HSE06 on r2SCAN geometries gives a Zn atom (bonded to 4 O; 3.01 Å from the defect) at interstitial H (charge -1; as H on metal; nearest metals In at 1.7 Å, Ga at 2.7 Å, Zn at 3.0 Å, Zn at 3.3 Å and Ga at 3.5 Å) in reduced-density amorphous InGaZnO₄ (ρ = 5.24 g cm⁻³) (remark: such values missed their lab check; a learned potential made the glass; usually not the lowest form at this charge) a ⁶⁷Zn quadrupole coupling constant (C_Q) of -23.5 MHz.